- InAl3C3 (P-6m2): LDA formation energy per atom 0.3 eV per atom
- Ca2ZnP2 (I4/mmm): r2SCAN (remark: doubtful: it includes the strain energy of another functional's geometry) formation energy per atom -1.0 eV per atom
- AlNbC2 (P3m1): PBEsol formation energy per atom 0.1 eV per atom
- LiCuBi2S6 (R3): MACE-MPA-0 (machine-learned potential) formation energy per atom -0.2 eV per atom
- ReVS4 (P-6m2): LDA formation energy per atom -0.9 eV per atom
- ScBiAlInO6 (R3): SevenNet-0 (machine-learned potential) formation energy per atom -2.2 eV per atom
- GaBNP (P3m1): PBEsol formation energy per atom -0.5 eV per atom
- Al4PAs3 (Amm2): LDA formation energy per atom -0.5 eV per atom